Computed values

r2SCAN molecular dynamics predicts that the recoil ejection of Mo from the surface of initially bare Mo(100), then modified (added N: 10.1 per nm²) (kick along the outward normal to the Mo atom, which has 9 Mo-Mo and 4 Mo-N bonds to the surface and lies 0.25 Å below the highest atom, 0.79 nm² cell at 0 K, one trajectory after a recoil of 7.634 eV) has a Mo height change z(14.73 fs) − z(0) of 0.56 Å, a Mo height change z(27.81 fs) − z(0) of 1.00 Å, a Mo height change z(47.46 fs) − z(0) of 1.56 Å, a Mo height change z(69.92 fs) − z(0) of 2.05 Å, a Mo height change z(97.99 fs) − z(0) of 2.53 Å and a Mo height change z(131.67 fs) − z(0) of 3.00 Å.